compound, space group, system, theory, remark, result
ordered In0.25Al0.75As (11-20) surface, P3m1, slab thickness = 10.2 Å, hybrid DFT (HSE06), -, mean distance to the nearest neighbour 2.457 Å; distance between the film's outermost nuclei 9.030 Å; shortest distance between two atoms 2.393 Å
AgCo2Ru (11-20) surface, P3m1, slab thickness = 5.3 Å, DFT (r2SCAN), -, mean distance to the nearest neighbour 2.448 Å; distance between the film's outermost nuclei 4.438 Å; shortest distance between two atoms 2.320 Å
CoPt2Rh6, -, "(100) thin film, roughly 11 angstroms thick, using the ordered phase's crystallographic axes, outermost rhodium atoms replaced by copper", DFT (PBEsol), -, mean distance to the nearest neighbour 2.566 Å; height between the outermost atoms 9.694 Å; distance from a replaced site to the nearest atom of the rest of the film 2.479 Å
AsC2PTi4 (11-20) surface, P-6m2, slab thickness = 4.7 Å, DFT (r2SCAN), -, mean distance to the nearest neighbour 2.162 Å; distance between the film's outermost nuclei 3.819 Å; shortest distance between two atoms 2.027 Å
O2Sr (100) surface, Cmcm, slab thickness = 5.2 Å, hybrid DFT (HSE06), -, mean distance to the nearest neighbour 1.800 Å; distance between the film's outermost nuclei 3.745 Å; shortest distance between two atoms 1.483 Å
ordered GaP0.5Sb0.5 (010) surface, Cm, slab thickness = 4.1 Å, hybrid DFT (HSE06), -, mean distance to the nearest neighbour 2.381 Å; distance between the film's outermost nuclei 3.142 Å; shortest distance between two atoms 2.292 Å
MoRh2 (100) surface, Pnma, slab thickness = 4.7 Å, DFT (r2SCAN), -, mean distance to the nearest neighbour 2.586 Å; distance between the film's outermost nuclei 3.034 Å; shortest distance between two atoms 2.550 Å
CdSn4Te5, I4/m, "(100) surface, 9.8 Å film", DFT (PBEsol), -, mean distance to the nearest neighbour 2.958 Å; distance between the film's outermost nuclei 8.873 Å; shortest distance between two atoms 2.906 Å
AuCu4 (110) surface, I4/m, slab thickness = 8.3 Å, DFT (r2SCAN), -, mean distance to the nearest neighbour 2.496 Å; distance between the film's outermost nuclei 7.111 Å; shortest distance between two atoms 2.456 Å
ordered Mg0.5Cd0.5S (010) surface, Pna21, slab thickness = 12.2 Å, hybrid DFT (HSE06), -, mean distance to the nearest neighbour 2.433 Å; distance between the film's outermost nuclei 10.57 Å; shortest distance between two atoms 2.356 Å
Ca3Sr4Zn2 (010) surface, C2/m, slab thickness = 8.5 Å, DFT (r2SCAN), -, mean distance to the nearest neighbour 3.210 Å; distance between the film's outermost nuclei 6.838 Å; shortest distance between two atoms 2.963 Å
CSi2 (110) surface, I41/amd, slab thickness = 5.7 Å, DFT (r2SCAN), -, mean distance to the nearest neighbour 1.830 Å; distance between the film's outermost nuclei 4.239 Å; shortest distance between two atoms 1.727 Å
AlBiTe3 (001) surface, P21/m, slab thickness = 21.4 Å, hybrid DFT (HSE06), -, mean distance to the nearest neighbour 2.741 Å; distance between the film's outermost nuclei 19.59 Å; shortest distance between two atoms 2.543 Å
AuV8 (110) surface, I4/mmm, slab thickness = 12.5 Å, DFT (r2SCAN), -, mean distance to the nearest neighbour 2.544 Å; distance between the film's outermost nuclei 10.70 Å; shortest distance between two atoms 2.444 Å
YPdBC, P4/nmm, "(100) surface, 11.1 Å film", DFT (r2SCAN), -, mean distance to the nearest neighbour 1.888 Å; distance between the film's outermost nuclei 9.546 Å; shortest distance between two atoms 1.429 Å
BaCu2P4 (010) surface, Fddd, slab thickness = 12.6 Å, DFT (r2SCAN), -, mean distance to the nearest neighbour 2.359 Å; distance between the film's outermost nuclei 11.49 Å; shortest distance between two atoms 2.181 Å
quaternary Heusler CoCrFeGe (110) surface, F-43m, slab thickness = 8.0 Å, DFT (PBEsol), doubtful, mean distance to the nearest neighbour 2.344 Å; distance between the film's outermost nuclei 6.236 Å; shortest distance between two atoms 2.223 Å
Al2Ru (001) surface, I4/mmm, slab thickness = 4.2 Å, DFT (r2SCAN), -, mean distance to the nearest neighbour 2.578 Å; distance between the film's outermost nuclei 2.662 Å; shortest distance between two atoms 2.578 Å
Co4Ni4Pt (110) surface, I4/mmm, slab thickness = 21.2 Å, DFT (r2SCAN), "doubtful: the run may have ended in a false, metastable or unconverged electronic or spin state", mean distance to the nearest neighbour 2.421 Å; shortest distance between two atoms 2.376 Å
BaGe2YZn2 (11-20) surface, P-3m1, slab thickness = 8.5 Å, DFT (r2SCAN), -, mean distance to the nearest neighbour 2.698 Å; distance between the film's outermost nuclei 6.761 Å; shortest distance between two atoms 2.412 Å
KGdPdO3, C2/m, "(100) surface, 6.3 Å film", DFT (PBEsol), -, mean distance to the nearest neighbour 2.202 Å; distance between the film's outermost nuclei 4.073 Å; shortest distance between two atoms 1.960 Å
AlAu2Ti (110) surface, Fm-3m, slab thickness = 11.3 Å, DFT (r2SCAN), -, mean distance to the nearest neighbour 2.748 Å; distance between the film's outermost nuclei 9.068 Å; shortest distance between two atoms 2.739 Å
Mg6Pd2Zn, P-3m1, "(11-20) surface, 4.6 Å film", DFT (r2SCAN), -, mean distance to the nearest neighbour 2.699 Å; distance between the film's outermost nuclei 3.098 Å; shortest distance between two atoms 2.623 Å
CoRh4 (001) surface, C2/m, slab thickness = 11.2 Å, DFT (PBEsol), -, mean distance to the nearest neighbour 2.530 Å; distance between the film's outermost nuclei 9.603 Å; shortest distance between two atoms 2.489 Å